DFT results

r2SCAN+rVV10 gives Rb₂Na₁₆Ba [R3m, No. 160] a bulk modulus B of 6 GPa.

r2SCAN meta-GGA gives YPtP [P6̄m2, No. 187] a bulk modulus B of 137 GPa.

r2SCAN+U gives Ca3Ni3(AsO4)4 [P21/c] a bulk modulus B of 64 GPa.

r2SCAN meta-GGA predicts that Zn₂BeO₃ [Cmc2₁, No. 36] has a bulk modulus B of 172 GPa.

r2SCAN meta-GGA predicts that WC-type HfS has a bulk modulus B of 160 GPa.

r2SCAN meta-GGA predicts that W17O47 [P2/m] has a bulk modulus B of 187 GPa.

r2SCAN+rVV10 predicts that Lu₄AlN₃ [P6₃/mmc, No. 194] has a bulk modulus B of 137 GPa.

r2SCAN meta-GGA gives Cr₂TiSe₄ [C2/m, No. 12] a bulk modulus B of 73 GPa.

r2SCAN meta-GGA gives RbMnGaF₆ [Pnma, No. 62] a bulk modulus B of 44 GPa.

r2SCAN+rVV10 gives rhombohedral GeTe a bulk modulus B of 37 GPa. In experiments on GeTe (R3m), the bulk modulus is 49.9 GPa.

r2SCAN meta-GGA predicts that Dy₂SeS [R3̄m, No. 166] has a bulk modulus B of 93 GPa.

r2SCAN+rVV10 predicts that Na₅Zr₂F₁₃ [C2/m, No. 12] has a bulk modulus B of 55 GPa.

r2SCAN meta-GGA gives Al₁₆Ti₇TcO₄₀ [Fmm2, No. 42] a bulk modulus B of 201 GPa.

r2SCAN meta-GGA gives delafossite AgAlO₂ [R3̄m, No. 166] a bulk modulus B of 175 GPa.

r2SCAN+U predicts that double perovskite Ba₂CoMoO₆ has a bulk modulus B of 140 GPa.

r2SCAN+rVV10 gives AlSb2Se2Br4 [P-1] a bulk modulus B of 14 GPa.

r2SCAN meta-GGA gives Sr₃MgTa₂O₉ [P3̄m1, No. 164] a bulk modulus B of 155 GPa.

r2SCAN meta-GGA predicts that Ti2Ge3Si [Pmma] has a bulk modulus B of 122 GPa.

r2SCAN+rVV10 predicts that wurtzite-stannite Li₂CdGeS₄ has a bulk modulus B of 45 GPa.

r2SCAN meta-GGA gives Ba₃IrN₃ [P6₃/m, No. 176] a bulk modulus B of 57 GPa.

r2SCAN meta-GGA predicts that LiMg₆Ga [Amm2, No. 38] has a bulk modulus B of 39 GPa.

r2SCAN+rVV10 gives ZrRhP [Pnma, No. 62] a bulk modulus B of 215 GPa.

r2SCAN meta-GGA predicts that Ta₅Co [C2/m, No. 12] has a bulk modulus B of 202 GPa.

r2SCAN meta-GGA gives Ra₄CoO₆ [R3̄c, No. 167] a bulk modulus B of 74 GPa.

r2SCAN meta-GGA gives BaAg₂CuV₂O₈ [P1̄, No. 2] a bulk modulus B of 76 GPa.

r2SCAN meta-GGA predicts that URu2Zn [P4/mmm] has a bulk modulus B of 205 GPa.

r2SCAN+rVV10 predicts that Ag₂CuGeSe₄ [I4̄2m, No. 121] has a bulk modulus B of 63 GPa.

DFT-LDA gives Sc4SeS3 [Cmmm] a bulk modulus B of 112 GPa.

r2SCAN meta-GGA predicts that AgCr(SO₄)₂ [C2/m, No. 12] has a bulk modulus B of 53 GPa.

r2SCAN+U predicts that Li16Mn7HfTe8O48 [R3] has a bulk modulus B of 153 GPa.

r2SCAN+U+rVV10 gives Cu2VO3(AsO4) [Cm] a bulk modulus B of 105 GPa.

r2SCAN meta-GGA gives Ta₅Ni [C2/m, No. 12] a bulk modulus B of 207 GPa.